DFT results

With PBEsol, we obtain for CsKMnF2Cl4 [I-4m2] (remark: doubtful: the cell and its end members may not have kept one structure) an energy of mixing from Cs2MnF2Cl4 and K2MnF2Cl4 in the I4/mmm structure of 10.25 meV/atom.